Within DFT-r2SCAN, I-doped SnO$_2$ (P42/mnm, 3.12% of O sites substituted, 1.7×10²¹ cm⁻³) (periodic array of neutral dopants, at the undoped r2SCAN lattice, site symmetry m) (remark: not checked against measurements; the host is distorted throughout the cell; another form is close in energy, and other methods may prefer it) is found to have an interatomic distance from I averaged over its first nearest neighbors (1NN) of 2.580 Å, a shortest bond length around I of 2.535 Å, a maximum I–ligand bond length of 2.603 Å, a displacement of the I atom from its ideal lattice site of 0.64 Å, an average nearest-neighbor distance of the replaced atom in the undoped crystal of 2.064 Å and a mean normal strain (ε$_{xx}$ + ε$_{yy}$ + ε$_{zz}$)/3 on freeing the cell of 1.613 %.